1. triclinic Rb2LuGaBr5Cl [P1, No. 1]: TM (remark: doubtful: it includes the strain energy of another functional's geometry) energy of mixing from Rb2LuGaBr6 and Rb2LuGaCl6 in the R-3 structure -3.201 meV/atom